Computed values

Ag1 Cu2 (P3̄m1), In-for-Ag substitution, 1 in 9 by r2SCAN (remark: doubtful) => average DOS within approximately ±0.4 eV of the Fermi level 0.306 states/eV per atom
Ga3AlAs2P2 (P1), Ge substituting for Ga (site 3 of 3), 1 in 12 by r2SCAN => substitution energy E_sub 1.9 eV